DFT results

wurtzite CuCl (P63mc), (10-10) surface, 9.9 Å film
functional: r2SCAN
remark: doubtful: the cells may differ in a second way, such as a distortion that only some of them made, so their differences needn't come from the stated change
EA: 4.0 eV

orthorhombic ordered PtGe0.5Si0.5 (Pmn21)
functional: PBE
formation energy per atom: -0.6 eV per atom

Co3NiSi8 (Pm-3m), As substituting for Si, 6.25% As
functional: PBEsol
a-axis length: 5.343 Å
mean dopant-site bond length (CN = 4): 2.329 Å
per-atom volume change ΔV/V0: 1.106 %

orthorhombic chromium(III) oxychloride (CrOCl) (Pmmn)
functional: LDA+U
total magnetic moment per atom: 1.0 μ_B/atom

rock-salt LiBr (Fm-3m)
functional: LDA
average electron effective mass: 0.34 mₑ

baddeleyite-type TiO2 (P21/c), (001) surface, 7.4 Å film
functional: PBEsol
remark: doubtful: the reference from which the result counts may be unsound
surface energy: 0.9 J m⁻²
expt.: TiO2 (rutile, P42/mnm): mean surface energy 2.2 J/m² (calorimetry)

argutite (germanium dioxide), (110) face, film 12.5 angstroms in thickness
functional: r2SCAN
EA: 6.0 eV

trigonal Ga2AlP2As(11-20) slab (P3m1), film 5.9 angstroms in thickness
functional: PBEsol
average nearest-neighbor distance ⟨dNN⟩: 2.357 Å
z_max − z_min of the slab's atomic positions: 4.532 Å
minimum interatomic distance: 2.318 Å